orthorhombic In<sub>4</sub>Se<sub>3</sub> (Pnnm), temperature: 600, carriers: electrons, doping: 19
functional: AMSET, without screening, in r2SCAN with spin-orbit coupling
μ<sub>e</sub> (AMSET, 600 K): 102 cm²/Vs
S (AMSET, n<sub>e</sub> = 10¹⁹ cm⁻³, T = 600 K): -198 μV/K
AMSET power factor at 600 K and optimal electron doping: 8.5 μW/(cm K²)